optB88-vdW run on hexagonal Y3PdAl3Si2 in P-62m finished: electronic density of states near the Fermi level (within about 0.2 eV) = 0.426 states/eV per atom
hybrid DFT (HSE06) run on hexagonal SrRhAs in P6_3/mmc finished: electronic density of states near the Fermi level (within about 0.2 eV) = 0.768 states/eV per atom
DFT (r2SCAN) run on monoclinic V2Al3 in C2/m, +2% [001] uniaxial strain finished: electronic density of states near the Fermi level (within about 0.2 eV) = 0.355 states/eV per atom, E_strain = 3.093 meV atom⁻¹, longitudinal stress in uniaxial tension (+) or compression (−) = 3.473 GPa
GAM run on cubic V3PtN in Pm-3m finished: electronic density of states near the Fermi level (within about 0.2 eV) = 0.943 states/eV per atom